crystal & symmetry & theory & result \\
\hline
MnCo2Ir & P4/mmm & r2SCAN & atomic volume 12.3 A^3/atom \\
Na₃Si₃N₅ & No. 2 & HSE06 & E_form -0.84 eV per atom \\
Sm2NiGeRu2O12 & P312 & r2SCAN+rVV10 & E_form -2.01 eV per atom \\
La₅Al₁₂ & No. 119 & r2SCAN & atomic volume 24.3 A^3/atom \\
BaHgSnTe₄ & No. 43 & r2SCAN+rVV10 & net spin moment 0.00 μB per atom \\
Mn₁₂As₃PTe₆ & No. 8 & r2SCAN+rVV10 & maximum atomic magnetic moment μ_max 4.16 Bohr magnetons; magnetisation μ0M 0.00 T; E(lowest non-FM order) − E(FM) -401 meV per magnetic atom \\
MgFe₄O₅ & No. 12 & r2SCAN+U & calculated lowest direct bandgap 2.05 eV \\
BaRuF₅ & No. 14 & PBEsol+DMFT at 600 K & fractional character of one magnetic ion type at the poorer band-gap edge from DMFT 89 % \\
Ga₂RuOS₂ & No. 139 & r2SCAN+rVV10 & net spin moment 0.00 μB per atom \\
Cu3NiO6 & C2/m & r2SCAN+U & density 5.49 g/cm³; decomposition energy ΔEd (compound minus competing phases) 82 meV atom⁻¹ \\
Ce₃EuErN₅ & No. 166 & r2SCAN & atomic volume 15.9 A^3/atom \\
Na₂OsF₇ & No. 2 & r2SCAN+rVV10 & atomic volume 14.3 A^3/atom \\